formula	case	functional	remark	isotropic ⁶⁷Zn hyperfine coupling constant [MHz]	principal ⁶⁷Zn HFCC (smallest in magnitude) [MHz]	principal ⁶⁷Zn hyperfine coupling constant of intermediate magnitude [MHz]	largest-magnitude principal value of the ⁶⁷Zn hyperfine tensor [MHz]
amorphous Ga-Zn mixed oxide with a molar Ga-to-Zn ratio of 1:1	Zn atom (neighbours O at 1.86, 1.92 and 1.96 Å; H at 1.77 Å; nearest metal Zn at 3.06 Å; 1.77 Å from the defect) at interstitial H (charge 0; as H on metal; nearest metals Zn at 1.8 Å, Zn at 1.9 Å, Zn at 3.0 Å, Ga at 3.2 Å and Zn at 3.3 Å)	HSE06 on r2SCAN geometries	a learned potential made the glass; the structure isn't a minimum in HSE06; the isotropic part lacks core polarization; this form is never the stable one in HSE06	-40.2	-17.9	-47.8	-54.9
amorphous In-Ga-Zn oxide (In:Ga:Zn = 1:3:6)	Zn atom (neighbours O at 1.92, 2.00 and 2.07 Å; nearest metal Ga at 2.89 Å; 1.8 Å from the defect) with the most spin in its sphere at an O vacancy (charge +1; the missing O was bonded to 1 In, 1 Ga and 2 Zn; nearest metals Zn at 1.8 Å, Zn at 1.9 Å, Ga at 2.3 Å, In at 2.5 Å and Zn at 2.8 Å)	LAK on r2SCAN geometries	not checked against measurements; a learned potential made the glass; the isotropic part lacks core polarization; this form is never the stable one in HSE06	285	274	276	303
amorphous InGaZnO4 of low density (5.53 g/cm³)	Zn atom (neighbours O at 1.93, 1.96, 1.99 and 2.11 Å; H at 1.72 Å; nearest metal Ga at 2.67 Å; 1.72 Å from the defect) at interstitial H (charge 0; as H on metal; nearest metals Zn at 1.7 Å, Zn at 1.7 Å, Ga at 3.0 Å, Zn at 3.3 Å and In at 3.4 Å)	r²SCAN	a learned potential made the glass; the structure isn't a minimum in HSE06; the isotropic part lacks core polarization; this form is never the stable one in HSE06	-41.8	-32.4	-33.2	-59.9
amorphous Ga-Zn oxide (Ga:Zn = 1:2)	Zn atom (neighbours O at 1.92, 1.93, 1.94 and 2.28 Å; nearest metal Ga at 2.72 Å; 2.33 Å from the defect) at an O vacancy (charge +1; the missing O was bonded to 1 Ga and 2 Zn; nearest metals Ga at 1.7 Å, Zn at 2.0 Å, Zn at 2.3 Å, Ga at 3.2 Å and Ga at 3.5 Å)	LAK on r2SCAN geometries	not checked against measurements; a learned potential made the glass; the isotropic part lacks core polarization; this form is never the stable one in HSE06	-9.8	-7.3	-10.1	-12.1
amorphous Ga-Zn mixed oxide with a molar Ga-to-Zn ratio of 1:5	Zn atom (neighbours O at 1.94, 1.95 and 2.02 Å; nearest metal Zn at 2.76 Å; 1.75 Å from the defect) at an O vacancy (charge +1; the missing O was bonded to 4 Zn; nearest metals Zn at 1.8 Å, Zn at 1.9 Å, Zn at 2.4 Å, Zn at 3.0 Å and Zn at 3.1 Å)	r²SCAN	not checked against measurements; a learned potential made the glass; the isotropic part lacks core polarization; this form is never the stable one in HSE06	217	206	207	237
a-InGaZnO (In:Ga:Zn = 1:4:1)	Zn atom (neighbours O at 1.92, 1.94, 2.03 and 2.40 Å; nearest metal Ga at 2.94 Å; 2.0 Å from the defect) at an O vacancy (charge +1; the missing O was bonded to 1 In, 2 Ga and 1 Zn; nearest metals Ga at 1.7 Å, Zn at 2.0 Å, Ga at 2.3 Å, In at 2.4 Å and Ga at 3.5 Å)	r²SCAN	not checked against measurements; a learned potential made the glass; the isotropic part lacks core polarization; this form is never the stable one in HSE06	72.9	64.7	65.8	88.3
amorphous In-Zn mixed oxide with a molar In-to-Zn ratio of 1:2	Zn atom (neighbours O at 1.90, 1.93, 1.99 and 2.14 Å; H at 1.70 Å; nearest metal Zn at 3.02 Å; 1.7 Å from the defect) at interstitial H (charge 0; as H on metal; nearest metals Zn at 1.7 Å, In at 2.0 Å, Zn at 2.3 Å, In at 2.8 Å and In at 2.9 Å)	HSE06 on r2SCAN geometries	a learned potential made the glass; the structure isn't a minimum in HSE06; the isotropic part lacks core polarization; this form is never the stable one in HSE06	-56.7	-40.7	-57.3	-72.0
amorphous In-Zn mixed oxide with a molar In-to-Zn ratio of 1:3	Zn atom (neighbours O at 1.92, 1.96, 1.99 and 2.04 Å; nearest metal Zn at 2.62 Å; 2.15 Å from the defect) at an O vacancy (charge +1; the missing O was bonded to 1 In and 3 Zn; nearest metals In at 1.9 Å, Zn at 2.2 Å, Zn at 2.5 Å, Zn at 2.5 Å and In at 3.3 Å)	HSE06 on r2SCAN geometries	not checked against measurements; a learned potential made the glass; it may ionize in a larger cell; the isotropic part lacks core polarization; this form is never the stable one in HSE06	14.3	11.4	14.4	17.2